Gd2SiO4Te (space group #57); r2SCAN; centroid of the Gd-projected phonon DOS: 116 cm⁻¹; centroid of the Si-projected phonon DOS: 574 cm⁻¹; centroid of the O-projected phonon DOS: 466 cm⁻¹; centroid of the Te-projected phonon DOS: 111 cm⁻¹